Calculated properties

* clean InP(001) with the (2×4) mixed-dimer reconstruction, neutral Bi atom on P's site, 2.77 nm² simulation cell: r2SCAN+rVV10 (remark: this method missed its lab check) segregation energy from the seventh atomic layer to the top atomic layer (negative if favourable) -1.26 eV, segregation energy from the seventh atomic layer to the third atomic layer (negative if favourable) -0.62 eV, segregation energy from the seventh atomic layer to the fifth atomic layer (negative if favourable) -0.18 eV